{"formula": "V_O with added Cl near the a-Al2O3/a-SiO2 interface", "case": "0.6 Å into the amorphous Al2O3 from interface 1", "xc": "hybrid DFT (HSE06)", "remark": "one site in one model; its depth differs with its charge", "total spin magnetisation in charge state -1 [μ_B]": 0.00, "Cl–Al bond length, the shortest bond of the Cl atom, in charge state -1 [Å]": 2.308, "IAO-based partial atomic charge on Cl at total charge -1 [e]": -0.39}
{"formula": "S-for-Te substitution in a freestanding 2H-phase WTe2 monolayer", "xc": "hybrid DFT (HSE06)", "remark": "such sites, shapes and spins missed their lab check", "net spin polarization N_↑ − N_↓ in the 0 charge state [μ_B]": 0.0, "d_min(S–W) in charge state 0 [Å]": 2.40, "q_Bader(S), charge state 0 [e]": -0.87}
{"formula": "H-containing B_Si complex near the SiO2/Si(001) interface (model no. 2)", "case": "2.8 Å into the Si from interface 1", "xc": "hybrid DFT (HSE06)", "remark": "one site in one model", "total spin magnetisation in charge state 0 [μ_B]": 0.00}
{"formula": "Si DB (N_3 back-bonds) with added F, Si3N4 on polar GaN, near-interface", "case": "1.0 Å into the amorphous Si3N4 from interface 2, the N face, (000-1), of GaN against Si3N4", "xc": "hybrid DFT (HSE06)", "remark": "one site in one model", "total spin magnetisation in charge state 0 [μ_B]": 0.00, "F–Si bond length, the shortest bond of the F atom, in charge state 0 [Å]": 1.606, "IAO-based partial atomic charge on F at total charge 0 [e]": -0.54}
{"formula": "Ge vacancy near the interface of HfO2/SiO2 on Si0.75Ge0.25(001) pseudomorphically strained to Si", "case": "1.7 Å into the Si0.75Ge0.25 from interface 4, the lower (001) face of Si0.75Ge0.25 against SiO2, at a site bonded to 4 Si", "xc": "hybrid DFT (HSE06)", "remark": "one site in one model; the defect moves or rebonds away from this site", "total spin magnetisation in charge state +1 [μ_B]": 1, "shortest Si-Si distance across the vacancy in charge state +1 [Å]": 2.32, "largest Hirshfeld-projected spin on any one atom, an Ge atom, charge state +1 [μ_B]": 0.49}
{"formula": "Al2O3/GaN(0001) with N_O near the interface", "case": "2.7 Å into the amorphous Al2O3 from interface 1, the Ga face, (0001), of GaN against Al2O3, at a site bonded to 3 Al", "xc": "hybrid DFT (HSE06)", "remark": "one site in one model", "total spin magnetisation in charge state -1 [μ_B]": 0.00, "N–Al bond length, the shortest bond of the N atom, in charge state -1 [Å]": 1.771, "IAO-based partial atomic charge on N at total charge -1 [e]": -1.17}
{"formula": "interstitial-type O defect near the boundary of non-crystalline Al2O3 on non-crystalline InGa3Zn2O8", "case": "0.8 Å into the amorphous InGa3Zn2O8 from interface 1, bonded to 1 O + 1 Zn at charge +1, bonded to 1 Al + 1 Ga + 1 Zn at charge -2", "xc": "hybrid DFT (HSE06)", "remark": "one site in one model; the defect moves or rebonds away from this site; its depth differs with its charge", "total spin magnetisation in charge state -2 [μ_B]": 0.00, "O–Ga bond length, the shortest bond of the O atom, in charge state -2 [Å]": 1.868, "IAO-based partial atomic charge on O at total charge -2 [e]": -0.98}
{"formula": "C substituting for Si close to the interface between SiO2 and 4H-SiC(1-100)", "case": "0.3 Å into the 4H-SiC from interface 2, at a site bonded to 3 C + 1 O", "xc": "hybrid DFT (HSE06)", "remark": "one site in one model", "total spin magnetisation in charge state -1 [μ_B]": 1, "C–C bond length, the shortest bond of the C atom, in charge state -1 [Å]": 1.574, "IAO-based partial atomic charge on C at total charge -1 [e]": 0.02, "largest Hirshfeld-projected spin on any one atom, an C atom, charge state -1 [μ_B]": 0.51}
{"formula": "interstitial H near the interface of amorphous Al2O3 on β-Ga2O3(-201)", "case": "4.2 Å into the amorphous Al2O3 from interface 2, bonded to 1 O at charge +1, bonded to 2 Al at charge -1", "xc": "hybrid DFT (HSE06)", "remark": "one site in one model", "total spin magnetisation in charge state 0 [μ_B]": 1, "IAO-based partial atomic charge on H at total charge 0 [e]": 0.07, "largest Hirshfeld-projected spin on any one atom, an H atom, charge state 0 [μ_B]": 0.52}
{"formula": "interstitial oxygen near the interface between amorphous Al2O3 and bixbyite In2O3(001)", "case": "5.0 Å into the amorphous Al2O3 from interface 1, bonded to 2 Al + 1 O at charge 0, bonded to 3 Al at charge -2", "xc": "hybrid DFT (HSE06)", "remark": "one site in one model; its depth differs with its charge", "total spin magnetisation in charge state -1 [μ_B]": 1, "O–Al bond length, the shortest bond of the O atom, in charge state -1 [Å]": 1.881, "IAO-based partial atomic charge on O at total charge -1 [e]": -0.50, "largest Hirshfeld-projected spin on any one atom, an O atom, charge state -1 [μ_B]": 0.79}